formula & system & theory & remark & Bader atomic charge q(Ti) in the core-hole final state, hole charge counted [e] \\
\hline
clean (101)-oriented anatase-type TiO2 surface & surface Ti atom (bonded to 5 O, and to C of the adsorbate; 0.7 Å below the adsorbate-free surface's top heavy atom) beside intact adsorbed AlMe3, coverage 0.86 per nm² & r2SCAN on r2SCAN+rVV10 geometries & less sure, as electrons probably drifted into a level that the hole pulls down & 2.01 \\